- HgZn3S2Te2 [P3m1]: Stillinger-Weber (force field) min. optical phonon freq. at Γ (imag. as negative) 37.90 cm^-1
- MoSn3S6Se2 [C2/m]: DFT (PBEsol) (remark: without LO-TO splitting) highest phonon wavenumber at q = 0 (without LO–TO splitting) 318 cm^-1
- orthorhombic Pb3Ge5 [Amm2]: DFT-LDA min. optical phonon freq. at Γ (imag. as negative) 29.18 cm^-1
- trigonal HgP2 [P-3m1]: DFT-LDA (remark: doubtful: it relaxed to a cell whose proportions differ from the given one's by over 8%) second-order elastic constant C13 23.63 GPa, second-order elastic constant C33 24.10 GPa, second-order elastic constant C44 1.99 GPa, Poisson's ratio (Voigt–Reuss–Hill average) 0.344
- monoclinic SbSeCl [C2/m], +2% biaxial strain in the (100) plane: HSE06+D3 calculated band gap 1.46 eV
- trigonal PtZn2 [P-3m1]: r²SCAN+SOC calculated band gap 0.00 eV
- cubic Cs2AuBr [Fm-3m]: HSEsol electron effective mass 0.37 m0
- hexagonal YTiB4 [P6/mmm]: DFT (PBEsol) bulk elastic modulus 212 GPa